Calculations on an oxygen self-interstitial (O_i) in bixbyite In2O3 in Ia-3, No. 206 (charge -1, spin 1/2, about C1 symmetry, nucleus: In with 7 O at 2.14 to 2.38 Å, 2.38 Å from the atom with the most spin) with DD-PBE0 on HSE06 geometries (remark: this charge is never the stable one) yield a C_Q(¹¹⁵In) of 165 MHz and an atomic spin population (Voronoi partitioning) of 0.001 electrons.

With ωB97M-V/C-PCM//B3LYP-D4, we obtain for the aqueous cleavage of the Ga-P bond of GaCl2(H2O)-PH2 (a cluster model of GaP) by H3PO4 (3 further explicit waters, etchant at 1 mol/L, a path on which the metal first binds the new group) (remark: this method missed its lab check; includes the metal's uptake of water; the metal may hold too few waters) a Gibbs free energy of the reactant complex relative to the separated reactants at 25 °C of 0.2 kJ/mol, a Gibbs free energy of the first transition state (Ga-O bond formation) relative to the separated reactants at 25 °C of 35.3 kJ/mol, a Gibbs free energy of the first intermediate (bond intact, new non-water ligand on the metal) relative to the separated reactants at 25 °C of -25.0 kJ/mol, a relative Gibbs energy of TS2 (2 H transfers, 25 °C, separated reactants = 0) of 29.1 kJ/mol, a Gibbs energy of the 2nd intermediate with respect to the infinitely separated reactants at 25 °C (bond retained, new group other than water coordinated to the metal) of -10.2 kJ/mol and a ΔG‡ for Ga-P bond cleavage via TS3 measured from the separated reactants at 25 °C of -4.5 kJ/mol.

With r²SCAN on r²SCAN+rVV10 geometries, we obtain for a free-standing (101) film of 8 cation layers cut from polar orthorhombic (Pca21) HfO2 (polar axis c, with 1 × (O added as a peroxide) on each face per 36 Å² cell) (remark: not checked against measurements) a parent-crystal ΔE vs. bulk monoclinic (P21/c) of 61.7 meV per cation.

With ωB97M-V without VV10//ωB97X-D3(BJ), we obtain for gaseous SbClBr2 (name: dibromochloroantimony) a net dipole moment of 2.26 D.

With r²SCAN-D4//ωB97X-D3(BJ), we obtain for an intermediate of the gas-phase ligand exchange MoCp(CO)2(NO) + AlH3 → MoH(CO)2(NO) + AlH2Cp (singlet state, old and new bonds both present) (remark: not checked against measurements) a H_rel (298 K, separated reactants as zero) of -44.6 kJ/mol.

With HISS, we obtain for interstitial As in diamond cubic Si in Fd-3m (net spin 1 μB at charge 0 and 0 μB at charge -1) (remark: this method missed its lab check) an acceptor ionization energy (0/1-) of 1.03 eV and a (0/1-) defect level below the bottom of the conduction band of 0.39 eV.

Calculations on an O atom (neighbours Ga at 1.84 Å (which has 4 O), Ga at 1.89 Å (5 O), In at 2.14 Å (6 O)) in amorphous InGaZnO4 (defect-free, quenched sample 7, 1 eV broadening, energy scale calibrated to ZnO's measured peak) with r²SCAN with half a core hole (remark: not checked against measurements; a learned potential made the glass) yield a σ_peak (O K-edge absorption, 1st of 3 peaks) of 1.14 Mb, a cross section at the 2nd of 3 maxima in the O K-edge NEXAFS of 1.12 Mb and an O K-edge absorption cross section at the 3rd of 3 peaks of 0.74 Mb.

With GGA-PBEsol, we obtain for tetragonal (P42/nmc) ZrO2 co-doped with La on 3.12% and Gd on 3.12% of the cation sites, with compensating vacancies on 1.56% of the O sites (stress-free, Zr30LaGdO63 SQS supercell, one configuration) (remark: not checked against measurements) a mean high-frequency relative permittivity of 5.52.